We ran PBEsol on HSE06 geometries on a P dopant on a N site next to F at an interstitial site (P_N–Fᵢ) in wurtzite GaN [P6₃mc, No. 186] (charge 0, spin 1/2, about Cs symmetry, nucleus: Ga with 4 N at 1.96 to 2.01 Å and 1 F at 2.08 Å, 3.75 Å from the atom with the most spin, mean of 2 alike) (remark: this charge is never the stable one) and found that its ⁶⁹Ga quadrupole coupling constant is -5.25 MHz and its N↑ − N↓ in the atom's Voronoi cell is 0.000 electrons.